First-principles data

| Crystal | Symmetry | System | Functional | Mean lattice thermal conductivity at 300 K by the Boltzmann equation in HSE06 [W/(m K)] | Lattice thermal conductivity in its worst direction at 300 K by the Boltzmann equation in HSE06 [W/(m K)] | Ratio of the best direction's lattice thermal conductivity to the worst's at 300 K by the Boltzmann equation in HSE06 | Mean width of the phonons, as a share of their frequency, in HSE06 at 300 K [%] |
|---|---|---|---|---|---|---|---|
| Sn5Ge | #68 | temperature: 300 | Boltzmann equation in the hybrid HSE06 | 10.08 | 8.58 | 1.26 | 0.8 |